Calculated properties

CaRhAl5 (P4/mmm), Na substituting for Ca, 1 in 4 by PBEsol => substitution energy E_sub 1.6 eV
O1-nickel dioxide (P-3m1, #164) by r2SCAN+D3(BJ) => onset of the high-absorption region (α ≥ 10/μm) 1.708 eV, reflectivity R(λ = 589 nm) 47.16 %, real refractive index (589 nm) 4.846, extinction coefficient κ (λ = 589 nm) 1.583, real refractive index (193 nm) 0.830, extinction coefficient κ (λ = 193 nm) 1.548
KAs4O6Br (P6/mmm, #191), neutral O-site vacancy, 36-atom host supercell, chemical potentials taken from the elemental phases by HSE06 (remark: doubtful: it includes the strain energy of another functional's geometry) => ΔE_f 3.6 eV
MgCdSSe (P3m1, #156) by HSE06 => lattice parameter a 4.194 angstrom, c-axis lattice parameter 20.40 angstrom
W2TiSiC4 (11-20) surface (P3m1, #156), 8.0 Å thick by optB86b-vdW => ionization energy 4.7 eV
NiCu3 (P4/mmm), (110) surface, 3.5 Å film by HISS (remark: doubtful: it includes the strain energy of another functional's geometry) => surface energy σ 1.2 J/m²
HfNi4Al3 (R-3m, #166), Ge-for-Al substitution (8-fold site), sublattice concentration 1/12 by PBEsol => mean density of states in a window of roughly ±0.4 eV centred on E_F 0.541 states/eV per atom
TaNi5 (F-43m, #216), neutral Ni-site vacancy (16-fold site), 24-atom supercell, Ni-rich conditions by r2SCAN => ΔE_f 2.0 eV
TiCoSn (Pnma, #62) by r2SCAN+rVV10 => mean density of states in a window of roughly ±0.4 eV centred on E_F 0.528 states/eV per atom
SrAu11Cu (P-1, #2), neutral interstitial H, 26-site supercell by r2SCAN => largest displacement of a host atom 0.126 angstrom
PbF3, (001) film, about 9 Å thick, with Br for the outermost F by HSE06 => CBM depth below vacuum 5.0 eV
Ti2Nb2CN3 (110) surface (P4mm, #99), 4.3 Å thick by PBEsol => work function Φ 3.1 eV
ScGa2AlN4 (P-4m2), neutral Sc-on-Al antisite, 32-atom cell, from the pure elements by r2SCAN => ΔE_f 0.1 eV
YRhGe (110) surface (Pnma, #62), 7.2 Å thick by PBEsol (remark: doubtful: this method may have relaxed the cell to another structure than the given one) => mean density of states in a window of roughly ±0.2 eV centred on E_F 0.850 states/eV per atom
A15 V3Pt (Pm-3n, #223), Al-for-Pt substitution, 25% Al-doped by PBEsol+DMFT => maximum long-time d-shell magnetic moment in the paramagnetic phase 0.283 μ_B, highest instantaneous on-site magnetic moment of the d electrons 1.910 μ_B
CoPt2Ni9 (P-3m1, #164) by MACE-MPA-0 (machine-learned potential) => heat of formation 0.0 eV per atom
AgIBr2 (100) surface (C2/m, #12), 11.0 Å thick by LDA => CBM depth below vacuum 5.5 eV
Rb3Ag3SbSe8 (P1, #1), near configuration by LDA (remark: doubtful: it includes the strain energy of another functional's geometry) => binding energy E_b of the defect pair (negative for attraction) 0.119 eV
ordered Ga0.875Al0.125Sb (Pmm2, #25), neutral Ga-site vacancy (site 1 of 5), 32-atom host supercell, chemical potentials taken from the elemental phases by mBEEF (remark: doubtful: it includes the strain energy of another functional's geometry) => ΔE_f 2.7 eV
AgSnSb (110) surface (F-43m, #216), 9.5 Å thick by LDA => work function Φ 4.7 eV
Rb4MnBr6 (R-3c, #167), neutral interstitial H, 44-atom host supercell, chemical potentials taken from the elemental phases by r2SCAN => ΔE_f 1.5 eV
Sr2PdIn2Sn4 (I4/mmm) by SG4 (remark: doubtful: it includes the strain energy of another functional's geometry) => heat of formation -0.5 eV per atom
NiAg2Cu4 (I4mm, #107) by PBEsol => softest optical mode frequency at q = 0 (negative if unstable) 77.26 cm^-1
Mn3Co5Ni2 (110) surface (P4/mmm, #123), 6.9 Å thick by HSE06 (remark: not the ground state) => mean density of states in a window of roughly ±0.2 eV centred on E_F 0.228 states/eV per atom, spin polarisation in the vicinity of the Fermi level 13.55 %, largest atomic spin magnetic moment 4.241 μ_B